Computed values

Calculations on gaseous CaO (name: calcium monoxide) with binary-encounter-Bethe (BEB) theory on Hartree-Fock orbitals with an ωB97M-V threshold (remark: not checked against measurements) yield a maximum total EI cross section of 8.30 Å² and an electron energy at the ionization cross section maximum of 54 eV.
Calculations on gaseous TiCl2I (name: dichloroiodotitanium) with binary-encounter-Bethe (BEB) theory on Hartree-Fock orbitals with an ωB97M-V threshold (remark: not checked against measurements; its ionization threshold is unsure; Hartree-Fock's electronic state may differ from DFT's) yield a maximum total EI cross section of 14.2 Å² and an electron energy at the ionization cross section maximum of 64 eV.
Calculations on gaseous PtMe3 (name: trimethylplatinum) with binary-encounter-Bethe (BEB) theory on Hartree-Fock orbitals with an ωB97M-V threshold (remark: not checked against measurements; Hartree-Fock's electronic state may differ from DFT's) yield a maximum total EI cross section of 15.2 Å² and an electron energy at the ionization cross section maximum of 74 eV.
Calculations on gaseous AlH2(NEtMe2) (name: (ethyldimethylamine)dihydridoaluminium) with binary-encounter-Bethe (BEB) theory on Hartree-Fock orbitals with an ωB97M-V threshold (remark: not checked against measurements) yield a maximum total EI cross section of 17.1 Å² and an electron energy at the ionization cross section maximum of 68 eV.
Calculations on gaseous GeCl2(C2H4) (name: dichloro(ethylene)germanium) with binary-encounter-Bethe (BEB) theory on Hartree-Fock orbitals with an ωB97M-V threshold (remark: not checked against measurements) yield a maximum total EI cross section of 14.7 Å² and an electron energy at the ionization cross section maximum of 68 eV.
With binary-encounter-Bethe (BEB) theory on Hartree-Fock orbitals with an ωB97M-V threshold, we obtain for gaseous BMe(NEtMe) (name: (ethylmethylamido)(methyl)boron) (remark: not checked against measurements) a maximum total EI cross section of 15.2 Å² and an electron energy at the ionization cross section maximum of 74 eV.
With binary-encounter-Bethe (BEB) theory on Hartree-Fock orbitals with an ωB97M-V threshold, we obtain for gaseous GaCl(OMe) (name: chloro(methoxo)gallium) (remark: not checked against measurements) a maximum total EI cross section of 10.1 Å² and an electron energy at the ionization cross section maximum of 78 eV.
Calculations on gaseous TiCpH2 (name: (cyclopentadienyl)dihydridotitanium) with binary-encounter-Bethe (BEB) theory on Hartree-Fock orbitals with an ωB97M-V threshold (remark: not checked against measurements; Hartree-Fock's electronic state may differ from DFT's) yield a maximum total EI cross section of 15.9 Å² and an electron energy at the ionization cross section maximum of 70 eV.
With binary-encounter-Bethe (BEB) theory on Hartree-Fock orbitals with an ωB97M-V threshold, we obtain for gaseous AlMe2(NEt2) (name: (diethylamido)dimethylaluminium) (remark: not checked against measurements) a maximum total EI cross section of 22.0 Å² and an electron energy at the ionization cross section maximum of 72 eV.
With binary-encounter-Bethe (BEB) theory on Hartree-Fock orbitals with an ωB97M-V threshold, we obtain for gaseous IrCp(C2Me2)(CO) (name: (2-butyne)(carbonyl)(cyclopentadienyl)iridium) (remark: not checked against measurements; Hartree-Fock's electronic state may differ from DFT's) a maximum total EI cross section of 28.7 Å² and an electron energy at the ionization cross section maximum of 76 eV.
Calculations on gaseous LaCl3(NHMe2) (name: trichloro(dimethylamine)lanthanum) with binary-encounter-Bethe (BEB) theory on Hartree-Fock orbitals with an ωB97M-V threshold (remark: not checked against measurements; Hartree-Fock's electronic state may differ from DFT's) yield a maximum total EI cross section of 22.0 Å² and an electron energy at the ionization cross section maximum of 72 eV.
Calculations on gaseous Si(OMe)2(OtBu) (name: (tert-butoxo)dimethoxosilicon) with binary-encounter-Bethe (BEB) theory on Hartree-Fock orbitals with an ωB97M-V threshold (remark: not checked against measurements) yield a maximum total EI cross section of 22.7 Å² and an electron energy at the ionization cross section maximum of 82 eV.
With binary-encounter-Bethe (BEB) theory on Hartree-Fock orbitals with an ωB97M-V threshold, we obtain for gaseous AlHBr2 (name: dibromohydridoaluminium) (remark: not checked against measurements) a maximum total EI cross section of 11.0 Å² and an electron energy at the ionization cross section maximum of 60 eV.
With binary-encounter-Bethe (BEB) theory on Hartree-Fock orbitals with an ωB97M-V threshold, we obtain for gaseous Ni(CO)2(N2) (name: dicarbonyl(dinitrogen)nickel) (remark: not checked against measurements; its ionization threshold is unsure; Hartree-Fock's electronic state may differ from DFT's) a maximum total EI cross section of 10.9 Å² and an electron energy at the ionization cross section maximum of 110 eV.
Calculations on gaseous ZrCl(OMe)3 (name: chlorotrimethoxozirconium) with binary-encounter-Bethe (BEB) theory on Hartree-Fock orbitals with an ωB97M-V threshold (remark: not checked against measurements; Hartree-Fock's electronic state may differ from DFT's) yield a maximum total EI cross section of 19.7 Å² and an electron energy at the ionization cross section maximum of 82 eV.
With binary-encounter-Bethe (BEB) theory on Hartree-Fock orbitals with an ωB97M-V threshold, we obtain for gaseous VOBr3 (name: tribromooxovanadium) (remark: not checked against measurements; Hartree-Fock's electronic state may differ from DFT's) a maximum total EI cross section of 14.7 Å² and an electron energy at the ionization cross section maximum of 71 eV.